Simulation summary

InB₆N₇ (Fmm2) / r²SCAN+D3(BJ) (remark: doubtful: it includes the strain energy of another functional's geometry) / formation energy per atom -0.98 eV atom⁻¹
SnSi2O6 (C2), +1.2% biaxial strain in the (010) plane / DFT (PBE) / calculated band gap 3.24 eV
ordered Hf₀.₅Zr₀.₅S₂ (Cmmm) / DFT (PBEsol) / average volume per atom 22.4 Å³/atom
Na-Sn compound NaSn₂ (Fd3̄m) / SevenNet-0 (machine-learned potential) / total energy with respect to the I4/mmm structure 109.7 meV atom⁻¹
Pt₃Ti₃GeSi₂ (P6̄2m), +1% (0001) biaxial strain / PET-OMat-S (machine-learned potential) / average volume per atom 15.5 Å³/atom
Nb5MoN6 (Amm2), +2% uniaxial strain along [010] / DFT (PBE) / maximum first-shell Nb–neighbour separation r_max 2.242 Å / mean transverse normal strain -0.480 %
tungsten chromium oxide (W₂CrO₉) (Cmmm) / PET-OMAD-S (machine-learned potential) / lowest ω_opt(Γ) (< 0 if imaginary) -627.9 cm^-1
tetramanganese nitride (Pm3̄m) / BLYP (remark: doubtful) / formation energy per atom -0.15 eV atom⁻¹ [measured: formation enthalpy = -30.3 kcal/mol (298 K)]
hafnium oxide (P4₂/nmc), -0.5% (001) biaxial strain / DFT (PBE) (remark: doubtful) / hole effective mass m_h* harmonically averaged over directions 1.221 m₀
ordered W₀.₅Mo₀.₅S₁.₅Se₀.₅ (P3m1), -1.6% (0001) biaxial strain / PBE+D3(BJ) / total energy per atom referenced to zero strain 8.453 meV atom⁻¹ / average in-plane stress (σ_xx + σ_yy)/2 (tensile > 0) -4.695 GPa
zincblende lithium bromide / DFT (PBE) / calculated smallest valence-to-conduction band gap at the same k-point 5.049 eV [measured: LiBr (NaCl structure, Fm-3m): band gap = 7.6 eV]
Cs2Pb2Cl5Br (Cmmm), +4.5% shear strain between [010] and [100] / DFT (PBE) / calculated smallest valence-to-conduction band gap at the same k-point 1.749 eV
Nb₂CS₂, 2D sheet, uniaxial strain of +1% parallel to the shortest primitive vector / r2SCAN meta-GGA / electronic DOS in a window of about ±0.2 eV centered on the Fermi energy 0.278 states/eV per atom
vacancy-ordered double perovskite cesium hexachlorostannate / GW (G₀W₀@PBEsol) / calculated band gap 5.23 eV [measured: band gap = 3.9 eV (vacancy-ordered double perovskite)]
silver aluminum germanide (AgAlGe) (F4̄3m) / WC / electronic DOS in a window of about ±0.2 eV centered on the Fermi energy 0.236 states/eV per atom / mean Fermi speed 8.403 10⁵ m/s
MgZnSe2 (R3m), +1.5% uniaxial strain along [11-20], other dimensions held / DFT (PBEsol) / total energy per atom referenced to zero strain 1.447 meV atom⁻¹ / σ (uniaxial, tension positive) 1.264 GPa